{"formula": "FeMn3Ta2", "sg": "P63/mmc", "xc": "r2SCAN", "volume [Å³/atom]": 13.6}
{"formula": "Mo2O7W", "sg": "P21", "xc": "r2SCAN+rVV10", "remark": "the magnetic order is undecided", "largest atomic moment [μB]": 0.12, "magnetisation [T]": 0.00, "size of the spin polarisation at Fermi level [%]": 2, "lead of parallel spins over the best other order [meV per magnetic atom]": 0.0}
{"formula": "Bi3GdO6", "sg": "Ia-3", "xc": "r2SCAN+rVV10", "remark": "the magnetic order is undecided", "largest atomic moment [μB]": 6.87, "magnetisation [T]": 0.49, "lead of parallel spins over the best other order [meV per magnetic atom]": 0.0}
{"formula": "CoF12Rh2", "sg": "R-3", "xc": "r2SCAN+U+rVV10", "calculated band gap [eV]": 0.15}
{"formula": "LaBiFe2O6", "sg": "Pmc21", "xc": "r2SCAN", "largest atomic moment [μB]": 3.80, "magnetisation [T]": 0.00, "lead of parallel spins over the best other order [meV per magnetic atom]": -284}
{"formula": "RuTaO5", "sg": "Pbam", "xc": "r2SCAN, by a search for non-collinear orders", "net moment with spins free to turn [μB per formula unit]": 0.00}
{"formula": "InS4Ta", "sg": "P1", "xc": "r2SCAN+rVV10", "density [g/cm³]": 5.31, "energy above competing phases [meV/atom]": 40, "cohesive energy [eV/atom]": 4.79, "states at Fermi level [per eV per atom]": 0.17}
{"formula": "vanadium(III) nitride", "sg": "P63/mmc", "xc": "r2SCAN", "density [g/cm³]": 6.38, "energy above competing phases [meV/atom]": 101, "cohesive energy [eV/atom]": 5.98, "states at Fermi level [per eV per atom]": 0.31, "measured": "VN (Fm-3m): cohesive energy 293 kcal/mol; VN (phase not stated): density 6.13 g/cm³ (cubic)"}